HfRu/H-terminated diamond(100) / r2SCAN / interface energy: 2.79 J/m²
VNi₂/diamond(110) / r2SCAN / interface energy: 2.98 J/m²
CoSi₂/Si(111), with interfacial In / r2SCAN / interface energy: 0.87 J/m²
NiSi/F-terminated diamond(100) / r2SCAN / interface energy: -2.31 J/m²